Crystal & Case & Theory & ZPE correction to E$_{a}$ (from the adsorbed state) [eV] & ZPE(TS) − ZPE(separated reactants) [eV] & Zero-point correction to the co-adsorption energy of both molecules before reaction [eV] & Zero-point energy correction to the reaction energy, from separated reactants to separated products [eV] \\
\hline
(2×1)-reconstructed Si(100) carrying one H on every dimer atom & etch step (*Si)2(*SiH)GeF + HF(g) + H2O(g) → (*Si)(*SiH)GeF2 + *SiH + H2O(g) (HF breaking the Ge-Si back bond, with H2O as the proton's relay; Ge in place of the reacting Si atom), 1.18 nm² cell & r2SCAN+rVV10 & -0.14 & 0.03 & 0.17 & 0.01 \\